Computed values

Crystal & Symmetry & Method & Result \\
\hline
Bi2Mg & C2/m & r2SCAN+rVV10 & bare conduction-electron plasma energy Ep 5.85 eV; lowest bare plasma energy over all polarisations 3.05 eV; lowest plasmon frequency 13.05 eV; plasmonic FOM (−Re ε/Im ε) at 633 nm 0.24; solar absorptance αs (opaque) 32 %; daylight transmittance of a 10 nm film 16 % \\
La5PTe5 & C2/m & r2SCAN+rVV10 & bare conduction-electron plasma energy Ep 2.93 eV; lowest bare plasma energy over all polarisations 2.57 eV; lowest plasmon frequency 1.16 eV; photon-energy span of the clear window above the plasmon 0.67 eV; solar absorptance αs (opaque) 71 %; daylight transmittance of a 10 nm film 64 % \\
InScO & R-3m & r2SCAN meta-GGA & bare conduction-electron plasma energy Ep 4.59 eV; lowest bare plasma energy over all polarisations 1.62 eV; lowest plasmon frequency 12.60 eV; plasmonic FOM (−Re ε/Im ε) at 633 nm 0.14; solar absorptance αs (opaque) 39 %; daylight transmittance of a 10 nm film 27 % \\
Co2Zr5 & C2/c & r2SCAN meta-GGA & bare conduction-electron plasma energy Ep 1.76 eV; lowest bare plasma energy over all polarisations 1.50 eV; lowest plasmon frequency 16.45 eV; solar absorptance αs (opaque) 41 %; daylight transmittance of a 10 nm film 19 %; bandwidth of hyperbolic dispersion 0.00 eV \\
mertieite-II (Pd8Sb3) & - & r2SCAN meta-GGA & bare conduction-electron plasma energy Ep 2.48 eV; lowest bare plasma energy over all polarisations 2.36 eV; plasmonic FOM (−Re ε/Im ε) at 633 nm 0.31; solar absorptance αs (opaque) 39 %; daylight transmittance of a 10 nm film 28 %; bandwidth of hyperbolic dispersion 0.00 eV \\
RuHo2B6 & Pbam & r2SCAN meta-GGA & bare conduction-electron plasma energy Ep 1.71 eV; lowest bare plasma energy over all polarisations 1.29 eV; lowest plasmon frequency 20.20 eV; solar absorptance αs (opaque) 54 %; daylight transmittance of a 10 nm film 23 %; bandwidth of hyperbolic dispersion 0.00 eV \\
GaZn2La8 & C2/m & r2SCAN meta-GGA & bare conduction-electron plasma energy Ep 2.37 eV; lowest bare plasma energy over all polarisations 2.15 eV; lowest plasmon frequency 11.15 eV; plasmonic FOM (−Re ε/Im ε) at 633 nm 0.46; solar absorptance αs (opaque) 32 %; daylight transmittance of a 10 nm film 19 % \\
Sn2Pt2Sr & P2_1/m & r2SCAN meta-GGA & bare conduction-electron plasma energy Ep 4.24 eV; lowest bare plasma energy over all polarisations 3.00 eV; lowest plasmon frequency 12.12 eV; plasmonic FOM (−Re ε/Im ε) at 633 nm 0.72; solar absorptance αs (opaque) 36 %; daylight transmittance of a 10 nm film 33 % \\
Pd4MgSr2Si3 & P-4m2 & r2SCAN meta-GGA & bare conduction-electron plasma energy Ep 4.49 eV; lowest bare plasma energy over all polarisations 3.71 eV; lowest plasmon frequency 13.02 eV; plasmonic FOM (−Re ε/Im ε) at 633 nm 0.83; solar absorptance αs (opaque) 35 %; daylight transmittance of a 10 nm film 44 % \\
Pt3CuAu2 & P-3m1 & r2SCAN meta-GGA & bare conduction-electron plasma energy Ep 6.89 eV; lowest bare plasma energy over all polarisations 5.78 eV; plasmonic FOM (−Re ε/Im ε) at 633 nm 0.65; solar absorptance αs (opaque) 29 %; daylight transmittance of a 10 nm film 24 %; bandwidth of hyperbolic dispersion 0.00 eV \\
CrMnCo2 & P4/mmm & r2SCAN meta-GGA & bare conduction-electron plasma energy Ep 3.73 eV; lowest bare plasma energy over all polarisations 3.66 eV; lowest plasmon frequency 15.85 eV; solar absorptance αs (opaque) 41 %; daylight transmittance of a 10 nm film 17 %; bandwidth of hyperbolic dispersion 0.00 eV \\
Ga2RhSr & Pnma & r2SCAN meta-GGA & bare conduction-electron plasma energy Ep 1.96 eV; lowest bare plasma energy over all polarisations 1.49 eV; lowest plasmon frequency 13.42 eV; plasmonic FOM (−Re ε/Im ε) at 633 nm 0.10; solar absorptance αs (opaque) 47 %; daylight transmittance of a 10 nm film 28 % \\
SnGaSe & R-3m & r2SCAN+rVV10 & bare conduction-electron plasma energy Ep 2.20 eV; lowest bare plasma energy over all polarisations 1.21 eV; lowest plasmon frequency 14.71 eV; solar absorptance αs (opaque) 68 %; daylight transmittance of a 10 nm film 48 %; bandwidth of hyperbolic dispersion 0.19 eV \\
Ru5HfSc4 & P4/mmm & r2SCAN meta-GGA & bare conduction-electron plasma energy Ep 6.65 eV; lowest bare plasma energy over all polarisations 6.26 eV; lowest plasmon frequency 11.52 eV; solar absorptance αs (opaque) 42 %; daylight transmittance of a 10 nm film 31 %; bandwidth of hyperbolic dispersion 0.00 eV \\
SnAu5Ba6 & Immm & r2SCAN meta-GGA & bare conduction-electron plasma energy Ep 2.98 eV; lowest bare plasma energy over all polarisations 2.63 eV; lowest plasmon frequency 8.90 eV; plasmonic FOM (−Re ε/Im ε) at 633 nm 0.49; solar absorptance αs (opaque) 47 %; daylight transmittance of a 10 nm film 53 % \\
Al3Nb12Sb & Pmmm & r2SCAN meta-GGA & bare conduction-electron plasma energy Ep 3.01 eV; lowest bare plasma energy over all polarisations 2.89 eV; lowest plasmon frequency 19.14 eV; solar absorptance αs (opaque) 38 %; daylight transmittance of a 10 nm film 18 %; bandwidth of hyperbolic dispersion 0.00 eV \\